{"compound": "NiPtSe2", "space_group": "#164", "method": "DFT (PBEsol)", "density of states within about 0.2 eV of the Fermi level [states/eV per atom]": 0.671, "mean Fermi velocity [10⁵ m/s]": 4.116}
{"compound": "SrCaZr2O6", "space_group": "P4/mmm", "method": "rSCAN", "remark": "doubtful", "hole mass (harmonic mean over directions) [m_e]": 1.282}
{"compound": "Ba2SbTaO6", "space_group": "P4/mmm", "method": "DFT (PBE)", "formation energy [eV/atom]": -2.42}
{"compound": "alpha-AlF3", "system": "lattice parameters set to GaF3 values", "method": "r2SCAN meta-GGA", "shear modulus (Hill average) [GPa]": 66.47, "Young's modulus (Hill average) [GPa]": 113.5, "elastic constant C11 [GPa]": 98.13, "elastic constant C12 [GPa]": -54.09, "elastic constant C13 [GPa]": 16.09}